First-principles data

HSE06 ΔSCF on r²SCAN+rVV10 geometries gives a Si atom (in Cl5Si2; bonded to 2 Cl and Si, and to 3 O of the surface) of reacted Si2Cl6 (split into Cl5Si2 (on Al and O) and Cl (on Al)) on clean α-Al2O3(0001) slab (surface concentration Γ = 0.73 nm⁻²) (remark: its lab check passed, but had no case like this; other products may be lower) a Si 2p3/2 binding energy (referenced to the vacuum level of the adsorbate-free surface, calibrated to one measured line) of 107.98 eV.
PBEsol ΔSCF on r²SCAN+rVV10 geometries predicts that a surface Si atom (bonded to 3 Si, and to Ga of the adsorbate; 0.4 Å below the adsorbate-free surface's top heavy atom) beside intact adsorbed GaCl3 on clean Si(100)-p(2×2) surface with asymmetric dimers (surface concentration Γ = 0.85 nm⁻²) (remark: its lab check passed, but had no case like this; partly dissociated, with a bond stretched by over 18%; at best metastable, as a reacted form is lower) has a Si 2p3/2 binding energy (referenced to the vacuum level of the adsorbate-free surface, calibrated to one measured line) of 104.83 eV and a ΔBE(Si 2p3/2) vs. the substrate peak of 0.49 eV.
r²SCAN ΔSCF on r²SCAN+rVV10 geometries predicts that a surface Si atom (bonded to 2 Si and Ge, and to O of the adsorbate; 2.5 Å below the adsorbate-free surface's top heavy atom) beside reacted O3 (split into 3 × O (on Si)) on Si0.5Ge0.5(100), with OH on each dimer's Si and H on its Ge, on alternate sides of the row (coverage 0.82 per nm²) (remark: one random arrangement of the alloy; other products may be lower) has a Si 2p3/2 binding energy (referenced to the vacuum level of the adsorbate-free surface, calibrated to one measured line) of 104.26 eV, a ΔBE(Si 2p3/2) vs. the substrate peak of 0.62 eV, an initial-state part of BE(Si 2p3/2) − BE(substrate Si 2p3/2) of 0.15 eV and a final-state term of ΔEB(Si 2p3/2) relative to the substrate peak of 0.47 eV.
PBEsol ΔSCF on r²SCAN+rVV10 geometries predicts that a surface Si atom (bonded to 4 O, and to N of the adsorbate; 1.4 Å below the adsorbate-free surface's top heavy atom) beside intact adsorbed trimethyl(pyrrolidino)silane on dried non-crystalline SiO2 with strained, surface-exposed Si and free OH at an areal density of 1.4 nm⁻² (surface concentration Γ = 0.69 nm⁻²) (remark: its lab check passed, but had no case like this; one small patch, and a learned potential made the glass; the surface is metastable, as it has a lower form) has a Si 2p3/2 binding energy (referenced to the vacuum level of the adsorbate-free surface, calibrated to one measured line) of 108.81 eV and a ΔBE(Si 2p3/2) vs. the substrate peak of 0.24 eV.
HSE06 ΔSCF on r²SCAN+rVV10 geometries gives a Si atom (in ClH2Si; bonded to 2 H and Cl, and to O of the surface) of the adsorbed product of the step O-H* + SiH2Cl2 → O-SiH2Cl* + HCl on hydroxyl-terminated wurtzite ZnO(0001) with bridging OH at a surface density of 5.6 nm⁻² (surface concentration Γ = 0.92 nm⁻²) (remark: its lab check passed, but had no case like this; the slab has an unscreened polarization field; the slab's own field lowers the top's lines by roughly 0.2 eV against the substrate's; the product may have lower forms) a Si 2p3/2 binding energy (referenced to the vacuum level of the adsorbate-free surface, calibrated to one measured line) of 105.52 eV.
HSE06 ΔSCF on r²SCAN+rVV10 geometries gives a surface Si atom (bonded to H and 3 N; 0.2 Å below the adsorbate-free surface's top heavy atom; one of 2 alike) beside reacted SiH4 (split into SiH3 (on N and Si) and H (on Si)) on adsorbate-free β-Si3N4(0001) (surface concentration Γ = 0.67 nm⁻²) (remark: its lab check passed, but had no case like this; the surface is metastable, as it has a lower form; other products may be lower) a Si 2p3/2 binding energy (referenced to the vacuum level of the adsorbate-free surface, calibrated to one measured line) of 107.25 eV and a ΔBE(Si 2p3/2) vs. the substrate peak of 0.44 eV.
RPBE ΔSCF on r²SCAN+rVV10 geometries predicts that a Si atom (bonded to 2 H, and to Co and Si of the surface) of intact adsorbed SiH2 on CoSi2(111) without adsorbates, its outer trilayer consisting of one Co plane between two Si planes (surface concentration Γ = 0.91 nm⁻²) (remark: its lab check passed, but had no case like this) has an EB(Si 2p3/2) (EF = 0, calibrated to one experimental line) of 99.32 eV and a ΔBE(Si 2p3/2) vs. the substrate peak of -0.18 eV.
RPBE ΔSCF on r²SCAN+rVV10 geometries predicts that a Si atom (bonded to O and 3 C) of gaseous hydroxytrimethylsilane (SiMe3(OH)) (free molecule) has a Si 2p3/2 core ionization energy (vacuum-level reference, calibrated using one measured peak) of 106.39 eV and a Si 2p3/2 CLS relative to Si coordinated to 4 H in an isolated SiH4 molecule of -0.71 eV.
PBEsol ΔSCF on r²SCAN+rVV10 geometries gives a Si atom (in SiH3; bonded to 3 H, and to 2 O of the surface) of reacted SiH3Cl (split into SiH3 (on Hf and O) and Cl (on Hf)) on hydroxylated m-HfO2(-111) with terminal and bridging OH coverages of 2.3 and 2.3 nm⁻² (surface concentration Γ = 0.76 nm⁻²) (remark: its lab check passed, but had no case like this; other products may be lower) a Si 2p3/2 binding energy (referenced to the vacuum level of the adsorbate-free surface, calibrated to one measured line) of 106.48 eV.
PBEsol ΔSCF on r²SCAN+rVV10 geometries predicts that a surface Si atom (bonded to 4 Ni and Si, and to C of the adsorbate; 0.1 Å above the adsorbate-free surface's top heavy atom) beside reacted CF3COOH (split into OH (on Si) and C2F3O (on Ni and Si)) on pristine (010) facet of Pnma NiSi (smallest lattice constant b) (surface concentration Γ = 0.89 nm⁻²) (remark: its lab check passed, but had no case like this; the thin slab distorts; the surface is metastable, as it has a lower form; other products may be lower) has an EB(Si 2p3/2) (EF = 0, calibrated to one experimental line) of 99.32 eV and a ΔBE(Si 2p3/2) vs. the substrate peak of -0.45 eV.
PBEsol ΔSCF on r²SCAN+rVV10 geometries predicts that a Si atom (bonded to 4 Cl) of intact adsorbed SiCl4 on 0.25 ML O(hcp)/Ru(0001)-(2×2) (surface concentration Γ = 0.99 nm⁻²) (remark: its lab check passed, but had no case like this; at best metastable, as a reacted form is lower) has an EB(Si 2p3/2) (EF = 0, calibrated to one experimental line) of 103.09 eV.
RPBE ΔSCF on r²SCAN+rVV10 geometries gives a Si atom (in C6H17N3Si; bonded to 3 N, and to 2 W of the surface) of reacted SiH(NMe2)3 (split into C6H18N3Si (on W) and H (on W)) on adsorbate-free W (110) facet (surface concentration Γ = 0.88 nm⁻²) (remark: its lab check passed, but had no case like this; other products may be lower) an EB(Si 2p3/2) (EF = 0, calibrated to one experimental line) of 101.16 eV.
RPBE ΔSCF on r²SCAN+rVV10 geometries gives a Si atom (in C4H12NSi; bonded to N and 2 C, and to 2 Mo of the surface) of reacted SiMe3(NMe2) (split into C4H12NSi (on Mo) and CH3 (on Mo)) on adsorbate-free Mo (110) facet (surface concentration Γ = 0.89 nm⁻²) (remark: its lab check passed, but had no case like this; other products may be lower) an EB(Si 2p3/2) (EF = 0, calibrated to one experimental line) of 100.31 eV.
r²SCAN ΔSCF on r²SCAN+rVV10 geometries predicts that a Si atom (bonded to 4 Cl, and to 2 O of the surface) of intact adsorbed SiCl4 on amorphous InGaZnO4 with 6.9 OH per nm² (coverage 0.86 per nm²) (remark: its lab check passed, but had no case like this; one small patch, and a learned potential made the glass; the surface is metastable, as it has a lower form; at best metastable, as a reacted form is lower) has a Si 2p3/2 binding energy (referenced to the vacuum level of the adsorbate-free surface, calibrated to one measured line) of 108.29 eV.
PBEsol ΔSCF on r²SCAN+rVV10 geometries predicts that a surface Si atom (bonded to Si and 3 Ti, and to C of the adsorbate; 0.1 Å above the adsorbate-free surface's top heavy atom) beside intact adsorbed CO on bare (001) surface of C54-TiSi2 (surface concentration Γ = 0.64 nm⁻²) (remark: its lab check passed, but had no case like this; the thin slab distorts; the surface is metastable, as it has a lower form) has an EB(Si 2p3/2) (EF = 0, calibrated to one experimental line) of 99.42 eV and a ΔBE(Si 2p3/2) vs. the substrate peak of 0.26 eV.
PBEsol ΔSCF on r²SCAN+rVV10 geometries gives a Si atom (bonded to 2 N and 2 C) of intact adsorbed SiMe2(NMe2)2 on (-111)-oriented monoclinic ZrO2 after surface hydroxylation (4.5 × 10¹⁴ OH/cm² in bridging sites) (surface concentration Γ = 0.75 nm⁻²) (remark: its lab check passed, but had no case like this; a bond of the surface opens) a Si 2p3/2 binding energy (referenced to the vacuum level of the adsorbate-free surface, calibrated to one measured line) of 106.20 eV.
r²SCAN ΔSCF on r²SCAN+rVV10 geometries predicts that a Si atom (in SiH; bonded to H, and to 3 Co of the surface) of reacted SiH2I2 (split into SiH (on Co), H (on Co) and 2 × I (on Co)) on adsorbate-free Co (0001) facet (surface concentration Γ = 1.19 nm⁻²) (remark: its lab check passed, but had no case like this; other products may be lower) has an EB(Si 2p3/2) (EF = 0, calibrated to one experimental line) of 98.85 eV.